orthorhombic NaLa2PaN4 [Fmm2] by r2SCAN meta-GGA → mh* along c 0.88 mₑ, effective hole mass parallel to a 0.95 mₑ, mh* (∥ b) 8.7 mₑ
monoclinic Ta3Te4 [C2/m] by r2SCAN meta-GGA → elastic tensor component C11 136 GPa, elastic tensor component C12 38.3 GPa, elastic tensor component C13 37.5 GPa, elastic tensor component C22 122 GPa, elastic tensor component C23 56.1 GPa, elastic tensor component C33 174 GPa